First-principles data

[PET-OMAD-S (machine-learned potential)] MgYAu2Zn2 (space group P-3m1, trigonal), Ga_Zn, 1 in 12: ΔE_sub = -0.29 eV
[HSE] Ti3Se4 (space group P63/m, hexagonal), Zr_Ti, 1 in 12 (remark: doubtful: it includes the strain energy of another functional's geometry): ΔE_sub = -0.35 eV
[r²SCAN] Nb6Mo5Al (space group Immm), (001) surface, 20.3 Å film: average nearest-neighbor distance ⟨dNN⟩ = 2.737 Å, z_max − z_min of the slab's atomic positions = 18.20 Å, shortest interatomic distance = 2.638 Å
[mBEEF] RbKCd2As2 (space group P-3m1, trigonal) (remark: doubtful: the gap is so narrow that the bands may be crossed or inverted): calculated Eg^dir = 0.057 eV
[MS-B86bl] Gd2Tl (space group P63/mmc, hexagonal): calculated bandgap = 0.00 eV
[r²SCAN] SrNiAl2 (space group R-3m, rhombohedral), (11-20) slab, 10.4 Å film (remark: doubtful): density of states within about 0.2 eV of the Fermi energy = 0.657 states/eV per atom
[vdW-DF2] La2PdCu (space group Amm2, orthorhombic), (010) slab, 5.9 Å film (remark: doubtful: it includes the strain energy of another functional's geometry): surface energy = 0.83 J/m2
[optB88-vdW] alpha-Rb2Te (space group Pnma), (010) surface, 8.2 Å film: EA = 2.29 eV; vs measured: Rb2Te (phase not stated): electron affinity = 0.5 eV
[BEEF-vdW] Ge3Si6C (space group Imm2, orthorhombic), Si_Ge^{×} (site 1 of 3), 50-atom cell, from the pure elements (remark: doubtful: it includes the strain energy of another functional's geometry): energy of formation = -0.21 eV
[GGA-PBEsol] BaCu2P2 (space group P4/nmm, tetragonal): C33 = 128.8 GPa, C44 = 76.78 GPa, Poisson's ratio (Voigt–Reuss–Hill average) = 0.258, polycrystalline P-wave velocity = 5.033 km s⁻¹, polycrystalline shear wave velocity = 2.877 km s⁻¹, ΘD (elastic) = 367.0 K
[r²SCAN] SnGeSe2 (space group P21/m, monoclinic), freestanding sheet, 2 layers: calculated bandgap = 1.30 eV
[HSE] Na4CuAgCl6 (space group Cmmm, orthorhombic): calculated bandgap = 2.92 eV
[HSE] CoPt3 (space group Pmmm, orthorhombic), Zn_Pt (next to 4 Co and 8 Pt), 16.7% Zn: density of states within about 0.4 eV of the Fermi energy = 0.396 states/eV per atom, spin polarisation of the electronic states near the Fermi level = -6.23 %, total spin moment per cell = 5.257 μ_B, maximum local spin moment = 2.473 μ_B
[optPBE-vdW] Zr2MoGe2 (space group P4/mbm, tetragonal), (100) slab, 10.2 Å film: work function = 4.13 eV
[GGA-PBEsol] SrCu7O12 (space group Im-3, cubic), N_O, 1 in 24: density of states within about 0.4 eV of the Fermi energy = 0.563 states/eV per atom
[GAM] Cu2ZnSnS3Se (space group P1, triclinic), Te_S (site 2 of 3), 1 in 12 (remark: doubtful: it includes the strain energy of another functional's geometry): ΔE_sub = 0.79 eV